DFT results

r²SCAN+rVV10 gives interstitial Li in GaAlSb2 [P-4m2] (an ordered alloy) a Bader charge of the Li atom (defect charge +1) of 0.88 e.